DFT (PBEsol) gives Y<sub>6</sub>Ru<sub>4</sub>ZnCd (P4/mmm) (under uniaxial strain of -2.25% in the [001] direction) an average DOS within approximately ±0.4 eV of the Fermi level of 0.625 states/eV per atom and a uniaxial stress (tension positive) of -1.812 GPa.